First-principles data

| crystal | symmetry | theory | G [GPa] | tensile modulus [GPa] |
|---|---|---|---|---|
| triclinic Sn(C2H6)(HF)2F2·2H2O | No. 1 | r2SCAN+rVV10 | 5 | 13 |